Computed values

crystal & system & functional & remark & result \\
\hline
formation of Ta(CH3)Cl2* and an adsorbed nitrogen atom from Ta(CH3)NCl2* on nitrogen-terminated ε-TaN(10-11) & - & RPBE//rev-vdW-DF2 & this method puts whole depositions too far uphill & reaction energy E_rxn, non-interacting separate adsorbates 0.75 eV \\
amorphous Si4O5N2 network & reaction Si-N + H2 → Si-H + H-N of one molecule with one Si-N bond, one representative 1.71 Å bond, attacked Si coordinated by 1 O and 3 N, leaving N by 3 Si at 113° and 119° to that bond & rev-vdW-DF2 on r²SCAN+rVV10 geometries & the same calculation in r2SCAN+rVV10 missed its lab check on reaction energies; a learned potential made the glass; the attacked bond doesn't fully break & ΔE_rxn (vs. free molecule + empty glass, negative = favourable) 1.85 eV \\
H2* → 2 H* on Si-terminated NiSi2(111) at 15.6 Si nm⁻² precoverage & periodic surface cell of 1.15 square nanometres & rev-vdW-DF2 & not checked against measurements & reaction energy E_rxn, non-interacting separate adsorbates -0.25 eV \\
the reaction AlFI* → AlF* + I* on Al-terminated D023-ZrAl3(110) & - & r²SCAN+rVV10//rev-vdW-DF2 & this method puts whole depositions too far uphill & reaction energy E_rxn, non-interacting separate adsorbates 0.04 eV \\